Simulation summary

[r2SCAN meta-GGA] Ca2Cu2AsSb (P-6m2), +2.4% biaxial strain in the (10-10) plane: D(E) averaged from about 0.2 eV below to about 0.2 eV above E_F = 0.141 states/eV per atom, energy relative to the unstrained structure = 9.295 meV/atom, direction-averaged in-plane stress σ_ip (positive for tension) = 2.753 GPa
[DFT-LDA] Ca3Hg2Ga (P4/mmm): D(E) averaged from about 0.2 eV below to about 0.2 eV above E_F = 0.493 states/eV per atom
[DFT-LDA] hexagonal AgYAl (P6_3/mmc, #194): D(E) averaged from about 0.2 eV below to about 0.2 eV above E_F = 0.616 states/eV per atom
[r²SCAN+rVV10] MnCo4Pd (P2/m): D(E) averaged from about 0.2 eV below to about 0.2 eV above E_F = 0.617 states/eV per atom, spin polarization P close to the Fermi level = -54.04 %, maximum atom-resolved spin moment = 3.754 Bohr magnetons
[DFT (PBEsol)] tetragonal BaLa2Ag3 (P4/mmm, #123): D(E) averaged from about 0.2 eV below to about 0.2 eV above E_F = 0.941 states/eV per atom, G_Hill = 16.66 GPa, Young's modulus E in the Hill approximation = 44.51 GPa, elastic constant C11 = 58.67 GPa, elastic constant C12 = 37.27 GPa, elastic constant C13 = 37.31 GPa
[HSE12] rhombohedral Ca2LaP2 (R-3m, #166): D(E) averaged from about 0.2 eV below to about 0.2 eV above E_F = 0.190 states/eV per atom
[r2SCAN meta-GGA] TiTaSb (I4/mmm): D(E) averaged from about 0.2 eV below to about 0.2 eV above E_F = 0.574 states/eV per atom
[HSE06 hybrid DFT] hexagonal ScZrAg4Ga2 (P-6m2, #187), using the ScZrPd4Ga2 cell parameters: D(E) averaged from about 0.2 eV below to about 0.2 eV above E_F = 0.313 states/eV per atom